Computed values

## intermetallic TiNiAl4 [P-1]
GGA-PBEsol results
ΔH_f: -0.34 eV atom⁻¹

## intermetallic CeZnIn [P63/mmc], (11-20) in-plane biaxial strain of +0.75%
r2SCAN meta-GGA results
remark: doubtful: it relaxed to a cell whose proportions differ from the given one's by over 8%
electronic DOS in a window of about ±0.2 eV centered on the Fermi energy: 2.512 states/eV per atom
spin polarization near E_F: 82.35 %
largest local magnetic moment (spin contribution): 0.822 μ_B
strain energy: 0.714 meV/atom
half-trace of the in-plane stress tensor (compression negative): 0.906 GPa

## hafnium zirconium indium carbide Hf3ZrIn2C2 [P-6m2]
r2SCAN meta-GGA results
density ρ: 10.30 g/cm^3
mean NN distance: 2.488 angstrom
unit cell dimension a: 3.322 angstrom
c: 29.70 angstrom

## SO3 (sulfur(VI) oxide) [P21/c], uniaxially strained by +1% along [001]
HSE06+D3(BJ) results
calculated smallest direct gap: 7.614 eV

## TiMoS2Se2 [P3m1], +3% uniaxial strain along [11-20], other dimensions held
HSE06+D3(BJ) results
calculated energy band gap: 0.00 eV

## Ge6SSeTe4 [P-3m1]
revTPSS results
remark: doubtful: the gap is so narrow that the bands may be inverted
m_h* (harmonic average over directions): 0.027 m₀

## intermetallic MnRh2Pd6 [C2/m]
SevenNet-0 (machine-learned potential) results
remark: not the ground state
lowest zone-centre optic mode frequency (negative when imaginary): 85.37 cm-1

## In3Al3P5Sb [P3m1], (10-10) in-plane biaxial strain of +3%
MACE-MPA-0 (machine-learned potential) results
average volume per atom: 25.5 Å^3/atom

## Sn2Re2STe7 [P3m1]
GGA-PBEsol results
electronic DOS in a window of about ±0.4 eV centered on the Fermi energy: 0.612 states/eV per atom

## CdPb4S4Se [R3m]
GGA-PBEsol results
m_e*: 0.14 m₀

## BC2V6 [R-3], +1% equibiaxial strain in (0001), other strain components zero
r2SCAN meta-GGA results
remark: doubtful
strain energy: 3.753 meV/atom

## Li8Cu [C2/m]
GGA-PBEsol results
average volume per atom: 17.6 Å^3/atom